r²SCAN on HSE06 geometries predicts that Y_Al–Ga_Al in alpha-Al2O3 in R-3c (charge -1, spin 1/2, about C1 symmetry, nucleus: O with 2 Al at 1.70 to 1.78 Å and 1 Y at 2.03 Å, 2.39 Å from the atom with the most spin) (remark: this charge is never the stable one) has a ¹⁷O quadrupolar coupling constant CQ of -2.52 MHz and a Voronoi spin population of the atom of 0.096 electrons.
r²SCAN + T-matrix and Boltzmann transport predicts that Sc on In's site in bixbyite In2O3 in Ia-3 (C2-symmetric In site, charge +2, no free-carrier scattering, 1e20 defects/cm³) (remark: this method missed its lab check on dopants that give free carriers) has an average phonon-defect relaxation rate 1/τ at 0.5 THz, mass mismatch only of 0.0057 ns⁻¹, an average phonon-defect relaxation rate 1/τ at 1 THz, mass mismatch only of 0.086 ns⁻¹, an average phonon-defect relaxation rate 1/τ at 1.5 THz, mass mismatch only of 0.42 ns⁻¹, an average phonon-defect relaxation rate 1/τ at 2 THz, mass mismatch only of 1.3 ns⁻¹, an average phonon-defect relaxation rate 1/τ at 3 THz, mass mismatch only of 6.8 ns⁻¹ and an average phonon-defect relaxation rate 1/τ at 4 THz, mass mismatch only of 26 ns⁻¹.
r2SCAN predicts that the recoil ejection of SiF(OH) from the surface of α-quartz SiO2(0001) with 9.7 geminal silanols per nm² after addition of 0.7 HF per nm² (T = 0 K, supercell area 1.44 nm², outward normal recoil of the whole SiF(OH) species, with its Si atom 3.17 Å deeper than the topmost atom and 2 Si–O bonds to the surface) (remark: not checked against measurements) has an energy to remove a neutral SiF(OH) fragment to infinity without any relaxation of 11.14 eV.
r²SCAN+rVV10 predicts that diamond(100)-(2×1), with one H on each dimer atom, after replacing 4.0 H per nm² by F (1.01 nm² supercell) (remark: this method missed its lab check on level shifts) has a change in vacuum level on surface modification, aligned to the potential in the slab interior of 1.21 eV.